Simulation summary

Crystal & Space group & System & Functional & Remark & Result \\
\hline
fluorinated β-Ga2O3(010), with 11.6 F per nm² & - & reaction Ga(tfac)* + F* + Htfac(g) → Ga(tfac)2* + HF(g) (tfac = trifluoroacetylacetonate) at a top Ga atom (originally bonded to 3 F and 2 O), 1.37 nm² cell & ωB97M-V//r²SCAN+rVV10 & not checked against measurements; a state may be metastable; the surface is metastable, as it has a lower form & ligand-uptake reaction energy 0.15 eV \\
Ir_6 cluster on the clean AlN(10$\bar{1}$0) surface & - & most stable configuration found, no reaction with the surface & GGA-PBEsol & the same calculation in r2SCAN+rVV10 missed its lab check; a larger cell may hold a lower, longer shape; the flat form isn't level & cluster binding energy per atom vs. separated adatoms on the surface (positive = bound) 1.92 eV; dissociation energy for loss of one atom as an isolated adatom 2.96 eV; ΔE per atom relative to bulk metal 1.94 eV; per-atom atomisation energy of the adsorbed cluster into gas-phase atoms, leaving the clean slab 6.44 eV; energy to split into supported clusters of 4 and 2 atoms 3.31 eV; energy to split into supported clusters of 3 and 3 atoms 2.68 eV \\
rupture of the Si–N bond of Si(NH$_2$)$_3$-NH$_2$ (a model cluster for silicon nitride) by a water molecule with the aid of ethane-1,2-diamine in aqueous solution & - & 3 extra explicit H2O, [etchant] = 1 M, associative pathway & r²SCAN-D4/SMD//B3LYP-D4 & this method missed its lab check & G(reactant complex) − G(separated reactants) at 25 °C 8.6 kJ mol⁻¹; relative Gibbs energy of TS1 (Si-O bond forming and H transfer, 25 °C, separated reactants taken as zero) 43.6 kJ mol⁻¹; free energy of intermediate 1 (adduct) at 25 °C with respect to the separated reactants 45.7 kJ mol⁻¹; G(TS2) − G(separated reactants) for H transfer at 25 °C 40.0 kJ mol⁻¹; G(INT2, adduct) − G(separated reactants) at 25 °C 0.9 kJ mol⁻¹; relative Gibbs energy of TS3 (Si-N scission, 25 °C, separated reactants = 0) 6.7 kJ mol⁻¹ \\
splitting of Ti(NH$_3$)F* into TiF* + NH$_3$* on the mixed nitrogen/titanium-terminated TiN(100) surface & - & - & harmonic transition-state theory on RPBE//rev-vdW-DF2 & - & log10 of the forward rate constant in s⁻¹ at 200 °C 8.8; log10 of the forward rate constant in s⁻¹ at 300 °C 9.5; log10 of the forward rate constant in s⁻¹ at 400 °C 10.1 \\
surface reaction OH(ads) → H(ads) + O(ads) on Ir(111) & - & - & harmonic transition-state theory on r²SCAN+rVV10//rev-vdW-DF2 & the same calculation in rev-vdW-DF2 missed its lab check on barriers & log10 of the forward rate constant in s⁻¹ at 200 °C 3.6; log10 of the forward rate constant in s⁻¹ at 300 °C 5.2; log10 of the forward rate constant in s⁻¹ at 400 °C 6.4; common logarithm of the rate constant of the back reaction in s⁻¹ per site, at 300 °C and unit coverages 1.8 \\
OH/NH-covered β-Si$_3$N$_4$(0001), with 6.0 OH nm⁻² and 6.0 NH nm⁻² & - & reaction N-H* + butanal → N-(butanal·H)*, 1.50 nm² supercell & optB88-vdW//r²SCAN+rVV10 & not checked against measurements; the slab has a lower form & energy of the adsorbed products relative to the separated reactants, with surface annealing 0.84 eV \\
Ge at the Σ5 (001) twist grain boundary in bcc Mo & - & one impurity atom per 0.99 nm² & r²SCAN & only its sign was checked against measurements & solute-induced change in the work of separation per solute atom in the Rice-Wang model, lowest-energy site on either fracture surface (negative = embrittling) -1.54 eV; change in work of separation per unit area (solute at its most stable site on either fracture surface) -0.25 J m-2 \\
transition state of the gas-phase reaction HfCp2Cl2 + cyclo[OSiH2OSiH2OSiH2] → Hf(OSiH2OSiH2OSiH2Cl)Cp2Cl & - & singlet path; second reactant: a molecular model of a siloxane ring of three Si; surface modeled: silica & ωB97X-D3(BJ) & - & r_Si–Cl (forming bond) 2.17 Å; Mayer bond order of the forming Si-Cl bond 0.85 \\
quartz (SiO$_2$) & P3$_2$21 & N atom occupying an O lattice site paired with a Mg atom occupying a Si lattice site, defect charge +1, C1 point symmetry & r²SCAN & - & nitrogen–oxygen bond distance in the defect center 1.259 Å; total magnetic moment (spin contribution) 2 μ_B \\
Si(100)-2×1 with both atoms of every dimer capped by a single H & - & reaction Si-H* + Si2Cl6 → Si-Si(SiCl3)Cl2* + HCl (ligand exchange on a hydrogen-ended surface; SiCl3 = trichlorosilyl), 1.18 nm² surface cell & transition-state theory on HSE06-D3(BJ)//r²SCAN+rVV10 & not checked against measurements & log10(rate/s⁻¹) per free site from the gas at 1 Torr, 100 °C -15.4; log10(rate/s⁻¹) per free site from the gas at 1 Torr, 200 °C -12.0; log10(rate/s⁻¹) per free site from the gas at 1 Torr, 300 °C -9.7; log10(rate/s⁻¹) per free site from the gas at 1 Torr, 400 °C -8.1; log10 k$_{ads}$→TS (k in s⁻¹) at 100 °C -11.4; log10 k$_{ads}$→TS (k in s⁻¹) at 200 °C -6.2 \\
SiH$_3$OH adsorption on Ru/Si-terminated CsCl-type RuSi(110) & - & - & rev-vdW-DF2 & this method missed its lab check & adsorption energy E$_{ads}$ (negative = bound) -1.76 eV; E$_{form}$ (ref. H$_2$O(g), SiH$_4$(g), H$_2$(g)) -2.40 eV \\
gas-phase dissociative ionization e⁻ + SiHMeCl2 → SiMeCl2 + H⁺ + 2 e⁻ & - & - & ωB97M-V//ωB97X-D3(BJ) & not checked against measurements & thermochemical reaction threshold ΔE(0 K) 17.41 eV \\
surface dissociation step CH$_3$N(CH$_3$)CH$_2$CH$_2$NCH$_3$* + * → CH$_3$N(CH$_3$)CH$_2$CH$_2$NCH$_2$* + H* on Ni/Si-terminated NiSi(111) & - & - & RPBE//rev-vdW-DF2 & not checked against measurements & ΔE$_{rxn}$ (species adsorbed separately) -0.05 eV \\
4H-SiC & P6$_3$mc & Mo atom occupying a Si lattice site, 4H, Si(k) site, q = +2, defect concentration 1×10²⁰ cm⁻³, free-carrier scattering neglected & PBEsol (partly with r²SCAN force constants) + T-matrix and Boltzmann transport & the same calculation in r2SCAN missed its lab check on dopants that give free carriers; the defect's scattering is probably a little low; from a small supercell, whose images affect the defect strongly & 300 K lattice thermal conductivity k$_{⊥c}$ 161 W/mK; c-axis lattice thermal conductivity κ$_L$ at 300 K 142 W/mK \\
monoclinic HfO2 & P21/c & Mn on Hf's site, charge -2, spin 5/2, about C1 symmetry, nucleus: O with 2 Hf at 1.98 to 2.05 Å and 1 Mn at 2.11 Å, 2.11 Å from the atom with the most spin & PBEsol on HSE06 geometries & - & Fermi contact hyperfine coupling a$_{iso}$ of ¹⁷O -7.91 MHz; axial component of the ¹⁷O hyperfine tensor, (A∥ − A$_{iso}$)/2 -1.05 MHz; spin density integrated over the atom's Voronoi cell 0.063 electrons \\
dissociative (e,2e) reaction of gas-phase SiHClI leading to neutral SiHI and the Cl⁺ ion & - & - & ωB97M-V//ωB97X-D3(BJ) & not checked against measurements & thermochemical reaction threshold ΔE(0 K) 16.22 eV \\